- ThCN [C2/m], gap: G0W0, wavelength: 193, period: 100, width: 30, height: 150: r2SCAN with the gap of G₀W₀@r2SCAN, with independent particles Re(ñ) of the film at 193 nm 2.28, film k at 193 nm 1.83